Computed values

* NO adsorbed on Pt(111): rev-vdW-DF2 (remark: this method missed its lab check) ΔE_ads (negative for stable adsorption) -2.07 eV, reaction energy to form it from the gases NH₃, H₂O and H₂ 2.15 eV
* SrPdSn3 (I4mm), r2SCAN structure: PBEsol Sharvin conductance per unit area through the (001) plane 0.322 ×10¹⁵ S/m², Sharvin conductance per unit area through the (100) plane 0.431 ×10¹⁵ S/m², Sharvin conductance per unit area through the (110) plane 0.432 ×10¹⁵ S/m², Sharvin conductance per unit area through the (101) plane 0.425 ×10¹⁵ S/m², Sharvin conductance per unit area through the (111) plane 0.427 ×10¹⁵ S/m²
* the reaction Ir(chd)* + O* → Ir* + cyclo[CH(O)CHCH2CH2CHCH]* on Ir(211), chd: 1,3-cyclohexadiene: harmonic transition-state theory on RPBE//rev-vdW-DF2 (remark: the barrier may be far too high, as the path may not begin at the reactant's lowest pose) lg(kf/s⁻¹) at 200 °C, site-normalised, unit coverages -25.3, lg(kf/s⁻¹) at 300 °C, site-normalised, unit coverages -18.5, lg(kf/s⁻¹) at 400 °C, site-normalised, unit coverages -13.7, 300 °C reverse rate constant per site at unit coverages, log10(k/s⁻¹) -4.8
* o-hafnium(IV) oxide (No. 29), C dopant on an O site (C_{O}), most stable configuration of each charge state: HSE06 (remark: the supercell may bias an open shell's anisotropy; a charge isn't stable at this strain; not checked against measurements) (+1/-1) charge transition level above the VBM at +1.5% hydrostatic volume change 3.069 eV, thermodynamic transition level ε(+1/-1) relative to the valence band maximum under +2% biaxial strain in the (001) plane 3.199 eV